Calculated properties

With r2SCAN, we obtain for BiY$_{2}$LaSe$_{4}$ (space group P4/mmm) a bulk modulus B of 70 GPa.
Calculations on ZnSiN$_{2}$ (zinc silicon nitride) (space group R3m) with r2SCAN+D3(BJ) yield a theoretical widest band gap in the vicinity of the Fermi level of 1.077 eV and a theoretical HOMO-LUMO energy gap ΔE$_{HL}$ of 1.077 eV.
Calculations on ordered Ba$_{0.5}$Ca$_{0.5}$Al$_{4}$ (space group Cmmm) with rSCAN yield a theoretical E$_{gap}$ of 0.00 eV.
With SevenNet-l3i5+D3(BJ) (machine-learned potential), we obtain for neutral antisite tin on the hafnium sublattice in SnHfS$_{4}$ (space group P$\bar{3}$m1) (24-atom host supercell, chemical potentials taken from the elemental phases) a defect formation energy of 3.69 eV.
Calculations on Ge$_{5}$Si (space group Imm2) with PET-MAD-S 1.6 (machine-learned potential) yield an atomic volume of 22.4 Å^3/atom.
With LDA, we obtain for the (311) face of Sn (tin) (space group Fm$\bar{3}$m) (t$_{film}$ = 8.6 Å) (remark: doubtful: the cells may differ in a second way, such as a distortion that only some of them made, so their differences needn't come from the stated change) a D(E) averaged from about 0.2 eV below to about 0.2 eV above E$_{F}$ of 0.568 states/eV per atom.
With r2SCAN, we obtain for the (11$\bar{2}$0) face of AgCrS$_{2}$ (silver chromium disulfide) (space group R3m) (t$_{film}$ = 3.5 Å) a magnetization M of 0.75 μB/atom.
Calculations on CrRbKF$_{6}$ (space group F$\bar{4}$3m) with HSE06 yield a maximum spin magnetic moment on a single atom of 2.062 Bohr magnetons.
Calculations on Cu$_{2}$SrSb$_{2}$ (space group P4/nmm) with optB88-vdW yield a D(E) averaged from about 0.2 eV below to about 0.2 eV above E$_{F}$ of 0.325 states/eV per atom.
With PBE, we obtain for a (11$\bar{2}$0)-oriented slab of Ni$_{2}$AsI (with a thickness of about 8 Å, orientation given in the ordered crystal's own axes) a lattice parameter a of 6.038 Å, a b of 6.466 Å, a mean nearest-neighbour distance of 2.406 Å and a vertical height h between the lowest and highest atoms of 6.306 Å.
Calculations on a gallium dopant on a silicon site (site 2 of 3) in PbSiC$_{2}$ (space group P3m1) (sublattice concentration 1/9) with r2SCAN yield a lattice parameter a of 3.400 Å, a cell parameter along the c axis of 17.06 Å, an average distance from the dopant site to its 4 nearest neighbors of 2.122 Å and a relative change in mean atomic volume of 0.803 %.
Calculations on the neutral hydrogen interstitial in Al$_{12}$Mo (space group Im$\bar{3}$) (26-atom cell, Mo-rich growth conditions) with PET-OMAD-S (machine-learned potential) yield a defect formation energy of 0.15 eV.
With LDA, we obtain for an antimony dopant on a zinc site in InGaZnO$_{4}$ (IGZO) (space group R3m) (sublattice concentration 1/4) a theoretical widest band gap in the vicinity of the Fermi level of 0.695 eV and a theoretical HOMO-LUMO energy gap ΔE$_{HL}$ of 0.000 eV. In the lab, undoped InGaZnO4 (R-3m) shows a band gap of 3.5 eV (single crystal).
With RPBE, we obtain for a neutral O vacancy (next to 4 In) in CuIn5O8 (space group F-43m) (28-atom cell) a D(E) averaged from about 0.4 eV below to about 0.4 eV above E$_{F}$ of 0.258 states/eV per atom.
With PBEsol, we obtain for TiZrHfSiO$_{8}$ (space group P2) a static relative permittivity of 18.1.
With PBEsol, we obtain for a neutral Ge-on-As antisite in a sheet of GeAsSe (24-atom cell) a valence band maximum below the vacuum level of 5.28 eV.
With PBEsol, we obtain for the (110) face of NbTiCN (space group P4/mmm) (t$_{film}$ = 6.6 Å) (remark: doubtful: it includes the strain energy of another functional's geometry) a surface energy per unit area of 1.61 J/m².
With vdW-DF-cx, we obtain for a neutral Ta vacancy (site 1 of 2) in LiAgTa2O6 (space group R3) (40-atom cell, from the pure elements) (remark: doubtful: it includes the strain energy of another functional's geometry) a defect formation energy of 13.80 eV.
With PBE+D3(BJ), we obtain for neutral antisite gallium on the phosphorus sublattice in AlGa$_{3}$PAs$_{3}$ (space group Pm) (32-atom simulation cell) (remark: doubtful) a cell spin magnetic moment of 0.293 Bohr magnetons and a maximum spin magnetic moment on a single atom of 0.099 Bohr magnetons.
With LDA, we obtain for the neutral fluorine interstitial in Al$_{5}$GaPAs$_{5}$ (space group Pm) (24-atom simulation cell) a theoretical widest band gap in the vicinity of the Fermi level of 1.358 eV and a theoretical HOMO-LUMO energy gap ΔE$_{HL}$ of 0.000 eV.
With PBEsol, we obtain for GaPt$_{2}$Sb (space group Pmn2$_{1}$) a lattice parameter a of 3.824 Å, a b of 6.007 Å, a cell parameter along the c axis of 6.158 Å, a calculated density of 13.66 g/cm^3, a mean nearest-neighbour distance of 2.583 Å and a shortest interatomic distance of 2.528 Å.
With r2SCAN, we obtain for the (111) surface of diamond-cubic Ge (space group Fd-3m) (9.8 Å film, hydrogen-capped) a valence band maximum below the vacuum level of 4.62 eV.
Calculations on a nitrogen dopant on an oxygen site (next to 2 Sc) in NbPb$_{2}$ScO$_{6}$ (space group Amm2) (dopant: N, 16.7%) with PBE yield a cell spin magnetic moment of 0.945 Bohr magnetons and a maximum spin magnetic moment on a single atom of 0.616 Bohr magnetons.
Calculations on a chlorine dopant on a selenium site in a sheet of SnZrS$_{2}$Se$_{2}$ (dopant: Cl, 12.5%) with PBE yield a vertical height h between the lowest and highest atoms of 3.423 Å, an average distance from the dopant site to its 3 nearest neighbors of 2.839 Å and a relative change in area per atom of 1.292 %.
With MS2, we obtain for the (001) face of ordered Si$_{0.5}$Ge$_{0.5}$ (space group Pmma) (16.5 Å thick hydrogen-passivated film) a valence band maximum below the vacuum level of 4.84 eV.
Calculations on hexagonal close-packed iridium with PBE yield a D(E) averaged from about 0.4 eV below to about 0.4 eV above E$_{F}$ of 1.261 states/eV per atom.
With r2SCAN, we obtain for the (110) face of zincblende aluminum phosphide (space group F$\bar{4}$3m) (t$_{film}$ = 11.6 Å) a valence band maximum below the vacuum level of 6.02 eV.
Calculations on the neutral boron interstitial in Ga$_{3}$Zr (space group C2/m) (32-atom simulation cell) with r2SCAN yield a D(E) averaged from about 0.4 eV below to about 0.4 eV above E$_{F}$ of 0.273 states/eV per atom.
Calculations on the (001) face of B1 aluminum nitride (t$_{film}$ = 4.0 Å) with HSE06@PBE yield a CBM depth below vacuum of 1.63 eV. In the lab, AlN (phase not stated) shows an electron affinity of 1.9 eV (clean surface, approximate).
Calculations on the (001) face of Au$_{2}$Ti (space group I4/mmm) (t$_{film}$ = 12.7 Å) with AM05 yield an electron work function of 4.97 eV.
Calculations on a cobalt dopant on a palladium site in PdF$_{4}$ (palladium tetrafluoride) (space group I4$_{1}$md) (sublattice concentration 1/6) with BLYP yield a cell spin magnetic moment of 1 Bohr magnetons and a maximum spin magnetic moment on a single atom of 0.654 Bohr magnetons.
With PET-MAD-S 1.6 (machine-learned potential), we obtain for Cd4Hg2SeSTe4 (space group C2) a Hill shear modulus of 12.97 GPa, an isotropic Young's modulus in the Voigt–Reuss–Hill (VRH) scheme of 35.26 GPa, a Γ-point frequency of the computational cell's topmost phonon branch of 235.4 1/cm, a formation energy referenced to the Imm2 phases of Cd$_{2}$HgSTe$_{2}$ and Cd$_{2}$HgSeTe$_{2}$ of -0.119 meV atom⁻¹, a Poisson's ratio (Hill) of 0.359 and a longitudinal sound speed in the polycrystalline material of 3.071 km s⁻¹.